Calculations on a (011) twin boundary containing interstitial F atoms in TiSi<sub>2</sub> (Strukturbericht C54) (0.88 solutes/nm², a < b < c setting) with DFT-PBEsol (remark: not checked against measurements) yield a most-stable-site segregation energy, bulk TiSi<sub>2</sub> same-site reference, negative when bound of -1.21 eV.